Computed values

Crystal & Space group & Case & expt. & Method & Result \\
\hline
thallium technetium oxide TlTcO$_4$ & #88 & - & - & r2SCAN+rVV10 & volumetric mass density 5.90 g/cm^3; decomposition energy ΔE$_d$ (compound minus competing phases) -125 meV atom⁻¹; cohesive energy (E$_{coh}$) 4.87 eV/atom \\
MoSi2-type ReSi$_2$ & - & - & density = 10.66 g/cm³ (tetragonal) & r²SCAN & volumetric mass density 10.29 g/cm^3; decomposition energy ΔE$_d$ (compound minus competing phases) 238 meV atom⁻¹; cohesive energy (E$_{coh}$) 5.72 eV/atom; electronic density of states at the Fermi level N(E$_F$) 0.40 per eV per atom \\
barium tantalum oxide BaTaO$_3$ & #221 & - & - & r²SCAN & volumetric mass density 8.88 g/cm^3; decomposition energy ΔE$_d$ (compound minus competing phases) 40 meV atom⁻¹; cohesive energy (E$_{coh}$) 6.85 eV/atom; electronic density of states at the Fermi level N(E$_F$) 0.23 per eV per atom \\
samarium lutetium palladium hydride Sm$_3$Lu$_6$Pd$_6$H & #146 & spin polarisation off & - & r²SCAN & volumetric mass density 10.07 g/cm^3; electronic density of states at the Fermi level N(E$_F$) 0.87 per eV per atom \\
InCl & Cm & - & InCl (P213): density = 4.2 g/cm³, cohesive energy = 2.95 eV per atom & r²SCAN & volumetric mass density 4.11 g/cm^3; cohesive energy (E$_{coh}$) 2.79 eV/atom \\
intermetallic Pt$_2$AuCd & #166 & - & - & PBE & volumetric mass density 17.03 g/cm^3; decomposition energy ΔE$_d$ (compound minus competing phases) 89 meV atom⁻¹; cohesive energy (E$_{coh}$) 3.80 eV/atom; electronic density of states at the Fermi level N(E$_F$) 0.54 per eV per atom \\
Ba2PdAu & P21/m & - & - & r²SCAN & volumetric mass density 7.44 g/cm^3; decomposition energy ΔE$_d$ (compound minus competing phases) 15 meV atom⁻¹; cohesive energy (E$_{coh}$) 3.57 eV/atom \\
Rb6Ba3P4S16 & P-4 & - & - & r2SCAN+rVV10 & volumetric mass density 3.14 g/cm^3; decomposition energy ΔE$_d$ (compound minus competing phases) 51 meV atom⁻¹; cohesive energy (E$_{coh}$) 3.90 eV/atom \\